Simulation summary

rev-vdW-DF2 gives the P_{S} defect (site 3 of 3) in W2S3Te (P3m1, no. 156) (1 in 12) an a-axis length of 3.268 Å, a lattice parameter c of 12.62 Å, a ⟨d⟩ from the doped site to its 3 NNs of 2.448 Å and a per-atom volume change ΔV/V_0 of -0.750 %.
DFT (PBEsol) predicts that a (100) slab of MnRuP2 (Pmn2_1, no. 31) (7.4 Å film) (remark: doubtful) has an average nearest-neighbor distance ⟨d_NN⟩ of 2.240 Å, a distance between the top and bottom atomic planes of the slab of 6.041 Å and a minimum interatomic distance of 2.134 Å.
DFT (r2SCAN) predicts that the (110) surface of Li2GaPTe (P4/mmm) (7.7 Å film) has a theoretical VBM–CBM gap of 0.00 eV.
DFT (PBE) predicts that CsPbCl2F (Cmmm, no. 65) has a mean separation ⟨d⟩ between chlorine and its 2 closest neighbors of 2.917 Å.